Ge5O8F4 (space group P2/m) / r2SCAN+rVV10 / total magnetic moment per atom: 0.00 μ_B/atom
HfTl (space group P-3m1) / r²SCAN / total magnetic moment per atom: 0.00 μ_B/atom